According to ωB97M-V//r²SCAN+rVV10, the reaction ZrBr2* + F* + SiBr4(g) → ZrBr3* + SiFBr3(g) at a top Zr atom (originally bonded to 6 F; already out on the surface, 6.4 Å from its lattice site) on fluorinated monoclinic ZrO2(-111), with 18.0 F per nm² (in a rebuilt form of the surface, 1.33 nm² cell) (remark: not checked against measurements; the surface has many rebuilt forms, and lower ones may exist; the surface is metastable, as it has a lower form) has a reaction energy of ligand uptake of -0.26 eV. According to HSE06-D3(BJ)//r²SCAN+rVV10, the reaction Ga(CF3COO)2* + F* + CF3COOH(g) → Ga(CF3COO)3* + HF(g) at a top Ga atom (originally bonded to 5 F) on GaF3(01-12) at its fivefold site (2.01 nm² cell) (remark: not checked against measurements; a state may be metastable) has a reaction energy of ligand uptake of 0.84 eV.